{"formula": "amorphous form of InGaZnO4", "case": "O atom (neighbours Ga at 1.89 Å (which has 4 O), Zn at 1.98 Å (4 O), Zn at 2.07 Å (4 O), In at 2.24 Å (5 O); 3.23 Å from the defect) at an O vacancy (charge +2; the missing O was bonded to 1 In, 1 Ga and 1 Zn; nearest metals Zn at 2.0 Å, Ga at 2.3 Å, In at 2.5 Å, Ga at 3.1 Å and Ga at 3.3 Å), broadening width 1 eV, energies corrected to reproduce the experimental peak in ZnO", "xc": "r²SCAN with a full core hole", "remark": "not checked against measurements; a learned potential made the glass", "absolute height of the 1st of 3 peaks in the oxygen K-edge absorption spectrum [Mb]": 1.27, "absolute height of the 2nd of 3 peaks in the oxygen K-edge absorption spectrum [Mb]": 0.91, "peak absorption cross section σ_peak at the oxygen K edge (3rd peak out of 3) [Mb]": 0.45}